First-principles data

| compound | symmetry | theory | result |
|---|---|---|---|
| MgV2O2F6 | C2 | r²SCAN+U shifted to the HSE06 gap | threshold energy for direct absorption of 10 per micrometer 3.77 eV |
| Na2Cr2PuS6 | C2/m | r²SCAN shifted to the HSE06 gap | threshold energy for direct absorption of 10 per micrometer 3.29 eV |
| LaAsOSe2 | P4/nmm | r²SCAN+rVV10 shifted to the HSE06 gap | threshold energy for direct absorption of 10 per micrometer 0.68 eV; direct optical absorption coefficient α at λ = 589 nm 62 per μm |
| Pt2VS6 | P-1 | r²SCAN+rVV10 shifted to the HSE06 gap | threshold energy for direct absorption of 10 per micrometer 1.38 eV |
| Bi2CoO5 | C2/c | r²SCAN+U shifted to the HSE06 gap | threshold energy for direct absorption of 10 per micrometer 0.88 eV |
| LaInTe2 | Amm2 | r²SCAN+rVV10 shifted to the HSE06 gap | threshold energy for direct absorption of 10 per micrometer 1.23 eV |
| AgCuCd2F8 | P-1 | r²SCAN shifted to the HSE06 gap | threshold energy for direct absorption of 10 per micrometer 5.09 eV |
| CuGa2O(SeO3)3 | Pmna | r²SCAN shifted to the HSE06 gap | threshold energy for direct absorption of 10 per micrometer 4.74 eV |
| Na2PbPuS4 | P2/m | r²SCAN shifted to the HSE06 gap | threshold energy for direct absorption of 10 per micrometer 2.96 eV |
| Cu(BF4)F | P4/n | r²SCAN shifted to the HSE06 gap | threshold energy for direct absorption of 10 per micrometer 5.04 eV |
| CrPSe3 | P-1 | r²SCAN+rVV10 shifted to the HSE06 gap | threshold energy for direct absorption of 10 per micrometer 1.56 eV |
| CaMn3O(PO4)3 | P21/m | r²SCAN+U shifted to the HSE06 gap | threshold energy for direct absorption of 10 per micrometer 3.87 eV |
| RbBiVI6 | P312 | r²SCAN+U+rVV10 shifted to the HSE06 gap | threshold energy for direct absorption of 10 per micrometer 3.86 eV |
| Zr3TeI7 | P3m1 | r²SCAN+rVV10 shifted to the HSE06 gap | threshold energy for direct absorption of 10 per micrometer 2.05 eV |
| Cu2HfTe2S | C2/m | r²SCAN shifted to the HSE06 gap | threshold energy for direct absorption of 10 per micrometer 1.62 eV |
| K2VOF5 | Cm | r²SCAN shifted to the HSE06 gap | threshold energy for direct absorption of 10 per micrometer 5.34 eV |
| RbCoTiS3 | P21/m | r²SCAN shifted to the HSE06 gap | threshold energy for direct absorption of 10 per micrometer 1.62 eV; direct optical absorption coefficient α at λ = 589 nm 29 per μm |
| sulfoapatite Ba10(PO4)6S | - | r²SCAN shifted to the HSE06 gap | threshold energy for direct absorption of 10 per micrometer 5.87 eV |
| Ba2Mn2F11 | P32 | r²SCAN+U shifted to the HSE06 gap | threshold energy for direct absorption of 10 per micrometer 2.96 eV |
| BeInVF6 | P1 | r²SCAN+U+rVV10 shifted to the HSE06 gap | threshold energy for direct absorption of 10 per micrometer 5.39 eV |
| C36H36N2Si2 | P-1 | r²SCAN+rVV10 shifted to the HSE06 gap | threshold energy for direct absorption of 10 per micrometer 2.71 eV |
| manganese metavanadate (MnV2O6) | C2/m | r²SCAN+U shifted to the HSE06 gap | threshold energy for direct absorption of 10 per micrometer 3.36 eV |
| RbMgNpTe3 | Cmcm | r²SCAN+rVV10 shifted to the HSE06 gap | threshold energy for direct absorption of 10 per micrometer 2.48 eV; direct optical absorption coefficient α at λ = 589 nm 8.9 per μm |
| RbCuPaS3 | Cmcm | r²SCAN+rVV10 shifted to the HSE06 gap | threshold energy for direct absorption of 10 per micrometer 3.97 eV |